Simulation summary

## Si3Ge5 in R3m, no. 160, under biaxial strain of -1.5% in the (0001) plane
MACE-MPA-0 (machine-learned potential) results
atomic volume: 21.7 Å³/atom

## Co9InSn2 in P4/mmm
GGA-PBEsol results
average DOS within approximately ±0.4 eV of the Fermi level: 1.605 states/eV per atom
degree of spin polarisation around E_F: -71.51 %
highest spin magnetic moment among all atomic sites: 1.337 Bohr magnetons

## LiH3O2 in C2/m, +1.5% biaxial strain in the (001) plane, other dimensions held
r2SCAN-L results
remark: doubtful
orientationally averaged effective hole mass (harmonic average): 3.920 m₀

## Zr3ReAl3Si2 in P-62m, +3% uniaxial strain along [0001]
r²SCAN results
atomic volume: 17.5 Å³/atom